First-principles data

an antiparallel bilayer of WSi2N4 on MoSi2N4 in AbBcBbA BaAcAaB stacking, sites lettered from the bottom, anions in capitals, strained to a common lattice; r2SCAN+rVV10 (remark: not checked against measurements); interlayer distance between facing atomic planes 2.899 angstrom; Δφ (electrostatic potential in vacuum, above minus below) 1.0 mV; interlayer shear mode (SM) frequency for rigid layers 23.0 cm^-1; ω$_{LBM}$ (rigid layers) 33.0 cm^-1; electron transfer between the layers (positive when the upper layer gains electrons) -0.03 ×10¹² cm⁻²
niobium–iridium neutral-atom pair in isolation, pair energy minus the sum of the isolated-atom energies, lowest state found; scalar-relativistic PBE0 (remark: not checked against measurements); interaction energy at a separation of 0.35 Å 10571.3 eV; interaction energy at a separation of 0.4 Å 7258.1 eV; interaction energy at a separation of 0.45 Å 5070.0 eV; interaction energy at a separation of 0.5 Å 3582.5 eV; interaction energy at a separation of 0.6 Å 1920.8 eV; interaction energy at a separation of 0.7 Å 1105.5 eV